Formula & Symmetry & System & Functional & Lowest optical-branch frequency at the BZ center (negative for an imaginary mode) [cm-1] \\
\hline
zinc-blende FeN & F$\bar{4}$3m, cubic & -2.4% biaxial strain in the (001) plane & PBE & 634.5 \\
hcp Al & P63/mmc & +1.5% shear strain between [1-100] and [11-20] & PET-OMAD-S (machine-learned potential) & 133.6 \\